Simulation summary

AlIn2Ga3Sb6 in P31m was studied in HSE (remark: doubtful: it includes the strain energy of another functional's geometry), where its energy of mixing from InGaSb2 and AlGaSb2 in the P3m1 structure equals -2.388 meV/atom.